## Ni(iPr-dad)2 adsorbed on Ni-terminated δ-Ni2Si(100) (axes b < a < c), iPr-dad: 1,4-diisopropyl-1,4-diazabutadiene
detailed balance with unit sticking on r2SCAN+rVV10//rev-vdW-DF2 results
remark: the same calculation in rev-vdW-DF2 missed its lab check on binding energies; may include the slab's own magnetism
base-10 logarithm of the desorption rate constant in s⁻¹ at 200 °C: -10.8
base-10 logarithm of the desorption rate constant in s⁻¹ at 300 °C: -5.4
base-10 logarithm of the desorption rate constant in s⁻¹ at 400 °C: -1.6

## wurtzite-type GaN containing Zr at 18.8% of cation sites and charge-balancing cation vacancies at 6.25% of cation sites, stress-free, Ga36Zr9N48 SQS supercell, one configuration, monodomain
LDA results
remark: not checked against measurements
piezoelectric tensor element e33: 0.83 C/m2
piezoelectric tensor element e31: -0.25 C/m2
piezoelectric tensor element e15: -0.40 C/m2
effective piezoelectric stress coefficient e31,f of a clamped film: -0.54 C/m2

## bixbyite In2O3 [Ia-3], interstitial N, in the growth that favours it most, with chemical potentials relative to the elements of -1.03 eV for N
r2SCAN with HSE06 band edges results
remark: a lower state may be missing; an unsure finite-size correction; not checked against measurements
charge-state +3 formation energy (E_F at the VB maximum): 0.61 eV

## 1,3-dimethylimidazol-2-ylidene adsorbed on hydroxylated α-Al2O3(0001), with 15.3 bridging OH per nm², coverage 0.73 per nm², intact
r2SCAN+rVV10 results
deformation energy of the surface: 0.18 eV
E_def(adsorbate): 0.03 eV
interaction energy of adsorbate and substrate frozen in their adsorbed geometries: -1.12 eV
nonlocal dispersion contribution to the adsorption energy: -0.31 eV

## an extra Ru atom in amorphous Zr2Al2O7, charge +1, Fermi level at mid-gap, mean over cells' lowest sites
r2SCAN results
remark: not checked against measurements; a learned potential made the glass; the glass settled further in some cells
solution energy relative to bulk Ru: 2.98 eV
E_sol vs. isolated Ru atom: -3.30 eV

## TiN (100), bare, reaction [C4H9S]* + Ru(tmm)(CO)3 → [C4H9S]Ru(tmm)(CO)2* + CO (Ru(tmm)(CO)3 = tricarbonyl(trimethylenemethane)ruthenium) at a full inhibitor layer of butanethiol (bound by BuSH → C4H9S* + ½ H2; 5.6 per nm²), surface cell area 1.78 nm²
rev-vdW-DF2//r2SCAN+rVV10 results
remark: not checked against measurements; from a constrained structure, not a true saddle; the reference layer relaxed to a lower form
energy of the transition state with respect to the separated reactants: 5.08 eV

## the reaction MoBr3* → MoBr2* + Br* on Si-terminated tetragonal MoSi2(112)
harmonic transition-state theory on rev-vdW-DF2 results
remark: this method missed its lab check on barriers
log10 k_fwd (s⁻¹) at 200 °C: 11.5
log10 k_fwd (s⁻¹) at 300 °C: 11.6
log10 k_fwd (s⁻¹) at 400 °C: 11.7
log10(k_rev/s⁻¹) at 300 °C, per site at unit coverages: 8.2

## monoclinic (P21/c) HfO2 with Al on 12.5% and Ge on 6.25% of cation sites and compensating vacancies on 3.12% of O sites, fully relaxed Hf26Al4Ge2O62 supercell, one special quasi-random structure
r2SCAN+rVV10 results
Bader charge of Al (average): 2.59 e
Bader charge of Hf (average): 2.72 e
Bader charge of Ge (average): 2.51 e
Bader charge of O (average): -1.39 e

## the gas-phase ligand exchange SiHCl3 + BH3 → SiH2Cl2 + BH2Cl
PBE0-D3(BJ)//ωB97X-D3(BJ) results
remark: not checked against measurements
enthalpy of activation at 298 K (singlet pathway, from separated reactants): 29.0 kJ/mol

## cubic AlRu [Pm-3m], molybdenum at the ruthenium position, chemical potentials bounded by the elemental phases or spontaneous vacancy formation, competing compounds not considered
optB86b-vdW on r2SCAN geometries results
remark: not checked against measurements
E_sol(Mo), Ru-rich, μ_Mo = E_bulk(Mo): 1.19 eV
E_sol(Mo), Al-rich, μ_Mo = E_bulk(Mo): -0.07 eV

## free-standing (011) slab of polar orthorhombic (Pca21) ZrO2 with 8 cation layers, polar axis along c, each face with 3 extra O in peroxide form per 38 Å² surface cell
r2SCAN+rVV10 results
remark: not checked against measurements
effective coordination number CN_eff for cation plane 1, starting from the surface with positive polarization charge: 7.4
effective coordination number CN_eff for cation plane 2, starting from the surface with positive polarization charge: 6.8
effective coordination number CN_eff for cation plane 3, starting from the surface with positive polarization charge: 6.2
effective coordination number CN_eff for cation plane 4, starting from the surface with positive polarization charge: 6.4
effective coordination number CN_eff for cation plane 5, starting from the surface with positive polarization charge: 6.3
effective coordination number CN_eff for cation plane 6, starting from the surface with positive polarization charge: 6.3

## bare CoSi2(111), ending in a Si-Co-Si trilayer, C atom (bonded to H, 2 C and Co; one of 5 alike) of intact adsorbed CoCp(CO)2, coverage 0.91 per nm²
r2SCAN ΔSCF on r2SCAN+rVV10 geometries results
remark: its lab check passed, but had no case like this; partly dissociated, with a bond stretched by over 18%
C 1s core-level binding energy relative to E_F (calibrated against one experimental peak): 284.64 eV

## Si2ON2 [Cmc21], Na on Si's site
r2SCAN with HSE06 band edges + a polaron self-interaction correction results
remark: an unsure finite-size correction; the host's gap may be too narrow; the carriers probably lie mostly on the host's atoms
(2−/3−) CTL above the VBM: 3.54 eV
(2−/3−) CTL below the CBM: 3.08 eV

## β-Si3N4 [P6_3/m], complex of a vacant nitrogen site and germanium at the silicon position, N site surrounded by 3 Si atoms averaging 1.74 Å away, m_tot(q = -1) = 0 μB, m_tot(q = -2) = 1 μB, q = -1 not in its ground-state configuration
r2SCAN results
remark: this method missed its lab check
(1−/2−) CTL above the VBM: 3.99 eV
(1−/2−) CTL below the CBM: 1.00 eV

## H at an interstitial site in a-InGaZnO4, q = -1, H–In = 1.79 Å, H–Zn = 1.99 Å, nearest O at 2.77 Å from H
r2SCAN results
remark: a learned potential made the glass; this method's wavenumbers just missed their lab check
highest H vibrational frequency in the harmonic approximation: 1507 cm⁻¹
Bader charge of H: -0.40 e

## bare Cu(111) slab, acetylacetone (enol) adsorbed, 0.88 nm² supercell, gas pressure 10 Pa
transition-state theory on optB88-vdW//r2SCAN+rVV10 results
remark: not checked against measurements
lg θ_eq for molecular adsorption at 250 °C, with no reactions considered: -6.3

## one W atom on suspended single-layer 1H-TaS2 with one O substituting for S on the upper side
RPBE on rev-vdW-DF2 geometries results
remark: not checked against measurements
penetration barrier from above, relative to the landing site: 2.76 eV
ΔE‡ for upward passage through the sheet, relative to the landing site on the lower face: 2.99 eV

## Cl-covered Si(001)-2×1 with rebonded SB steps, reaction PH3(g) + Cl* → PH2* + HCl(g) (exchange with a surface group; the two bonds swap partners) at a surface Si atom that is rebonded to a step, 4.73 nm² cell
rev-vdW-DF2//r2SCAN+rVV10 results
remark: not checked against measurements
adsorption energy of the reactant before it reacts (negative values mean binding): -0.28 eV
reaction energy ΔE, separated reactants → separated products: 0.45 eV
energy of the adsorbed products relative to the separated reactants, before desorption: 0.57 eV

## Mo(110)–amorphous Al2O3–Mo(110) junction with O added at an areal density of 6.2 nm⁻², O atom (bonded to 1 Nb at 2.04 Å and 3 Mo at 2.09 to 2.16 Å; bonded to the added Nb; 1.3 Å outside the electrode's outer plane) at Nb on Al's site (2.1 Å into the amorphous Al2O3 from the electrode's outer plane) in a stack
LAK ΔSCF on r2SCAN geometries results
remark: atoms' shifts narrowly missed their lab check; one small model of the interface; the stack has a lower, rebuilt form; the shift's zero is unsure by a few tenths of an eV
O 1s BE shift (reference: mean peak position in defect-free amorphous Al2O3, 3–5.5 Å from the metal): -1.13 eV

## tetragonal NbAs [I4_1md]
PBEsol on rescaled r2SCAN geometries results
remark: not checked against measurements
bulk Sharvin conductance per unit area in the [11-1] direction at 300 K: 0.0326 ×10¹⁵ S/m²

## B-Ta2O5, molybdenum in an interstitial position
HSE06 results
remark: a lower state may be missing; less sure for a partly filled d or f shell; an unsure finite-size correction; the host's gap is unsure; this method missed its lab check
(6+/5+) CTL above the VBM: 1.82 eV
(6+/5+) CTL below the CBM: 2.94 eV

## PF adsorbed on Ru/Si-terminated CsCl-type RuSi(110)
rev-vdW-DF2 results
remark: this method missed its lab check
E_form (ref. HF(g), PH3(g), H2(g)): -1.17 eV

## *SiBrN(CH3)2 → *SiN(CH3)2 + *Br on TaSi2(10-12) (Si-terminated)
harmonic transition-state theory on optB88-vdW//rev-vdW-DF2 results
remark: the same calculation in rev-vdW-DF2 missed its lab check on barriers
log10 k_fwd (s⁻¹) at 200 °C: 7.3
log10 k_fwd (s⁻¹) at 300 °C: 8.3
log10 k_fwd (s⁻¹) at 400 °C: 9.1
log10(k_rev/s⁻¹) at 300 °C, per site at unit coverages: 5.5

## In3AlAs4 [P-43m], Ru on Al's site, an ordered alloy
DD-RSH-CAM results
ZPL for capture of a valence-band hole (initial charge state 0): 0.70 eV
Franck-Condon shift d_FC for capture of a hole by a center of charge 0: 0.21 eV
average vibrational quantum for hole capture by a center of charge 0: 22 meV
lower-bound Huang-Rhys factor for capture of a hole by the defect with charge 0: 9.8
classical activation energy for non-radiative capture of a hole by the defect with charge 0: 0.29 eV
emission peak energy for radiative hole capture in charge state 0: 0.49 eV

## orthorhombic NiSi [Pnma], (111) surface, outer planes as cut: Si/Ni/Si2/Ni at depths of 0.0/0.2/0.4/0.6 Å, axes: 5.2 × 3.4 × 5.6 Å
rev-vdW-DF2 results
remark: not checked against measurements
surface energy σ (at mid-range chemical potentials): 1.77 J/m²
surface energy σ (Si-poor limit): 1.85 J/m²
surface energy σ (Si-rich limit): 1.70 J/m²

## tetragonal (P42/nmc) Hf0.5Zr0.5O2 doped with 6.25 at.% Si (cation basis), fully relaxed Hf15Zr15Si2O64 supercell, one special quasi-random structure
PBEsol results
remark: not checked against measurements; the tetragonal cell is distorted, and is tetragonal only on average; the cell is held, and may deform if free
mean optical dielectric constant: 5.24

## ligand-exchange intermediate for IrF6(g) + SiCl4(g) → IrClF5(g) + SiCl3F(g), quartet, whose only reacting bonds are the old Ir-F and the new Si-F
r2SCAN-D4//ωB97X-D3(BJ) results
remark: not checked against measurements; strong spin-orbit coupling is left out
enthalpy relative to the separated reactants at 298 K: 105.6 kJ/mol

## substitutional C at the O site in amorphous Al2O3 between two Ru(0001) electrodes, interface 1, 1.3 Å from the electrode's outermost plane, site bonded to 2 Al and 1 Ru, 10.5×10¹³ /cm²
LAK results
remark: one site in one model; the defect moves or rebonds away from this site; only its sign was checked against measurements
change in the barrier to electrons at the gate electrode (positive when the effective work function goes up): -0.13 eV

## wurtzite-type Al0.75Sc0.25N containing Zr at 18.8% of cation sites and charge-balancing cation vacancies at 6.25% of cation sites, stress-free, Al24Sc12Zr9N48 SQS supercell, one configuration, monodomain
r2SCAN+rVV10 results
remark: not checked against measurements
C11: 266 GPa
C12: 164 GPa
C13: 131 GPa
C33: 171 GPa
C44: 115 GPa

## m-HfO2, lanthanum at the hafnium position, charge +1, spin 1, about C1 symmetry, nucleus: Hf with 7 O at 2.04 to 2.18 Å, 2.04 Å from the atom with the most spin
r2SCAN on HSE06 geometries results
remark: a lower, rearranged state exists
N↑ − N↓ in the atom's Voronoi cell: -0.020 electrons

## the reaction NbH2Cp2* → NbH2(Cp)* + (Cp)* on Si-terminated NbSi2(10-12)
RPBE//rev-vdW-DF2 results
remark: this method puts whole depositions too far uphill; the surface itself rearranges
reaction energy with each species adsorbed separately: -0.66 eV

## gas-phase reaction Ru(CO)4(PEt3) → Ru(CO)3(PEt3) + CO
PBE0-D3(BJ) results
interatomic distance from ruthenium to the carbon atom of the leaving ligand in the reactant: 1.923 Å
Σ(Wiberg-Mayer bond orders) to the leaving ligand: 0.83
relaxed force constant of the breaking bond: 255 N/m
q_Bader(leaving ligand) in the reactant: -0.26 e
unrelaxed electronic dissociation energy: 204 kJ/mol